Computed values

HSE predicts that Zr on Si's site near the interface of orthorhombic Hf0.5Zr0.5O2(100) on amorphous SiO2 (2.0 Å into the amorphous SiO2 from interface 1, at a site bonded to 4 O, Fermi level at the VBM of orthorhombic Hf0.5Zr0.5O2, against hcp Zr and Si) (remark: one site in one model; a hybrid's energy for a metal is a doubtful reference; not checked against measurements) has a formation energy (charge 0) of -1.11 eV.
HSE gives Ar hopping between interstitial positions in sinoite (Si2N2O) (path: the lowest for long-range travel along one line, charge 0) (remark: not checked against measurements) a migration barrier of 0.77 eV, a migration volume (positive if pressure raises the barrier) of 1.3 Å³, a slope of the migration barrier with tensile biaxial strain in the (001) plane of -56 meV/% and a slope of the migration barrier with tensile strain under uniaxial stress along [100] of 4 meV/%.
DD-r2SCAN gives the N_O-Ca_Al associate in alpha-Al2O3 (lowest-energy configuration for each charge state) (remark: its two charges lie on unlike sites or axes; not checked against measurements) a transition level above valence band (0/-1) of 3.09 eV, a pressure coefficient of the transition level's height above the valence band (0/-1) of 4 meV/GPa and a pressure coefficient of the transition level's depth below the conduction band (0/-1) of 46 meV/GPa.
ωB97X-D3(BJ) predicts that the prereaction complex for the ligand exchange MoI4(g) + SiH(CH3)3(g) → MoHI3(g) + SiI(CH3)3(g) (on the triplet surface) has a Si-I distance (bond that the reaction forms) of 3.90 Å and a Si-I Mayer bond order (bond that the reaction forms) of 0.04.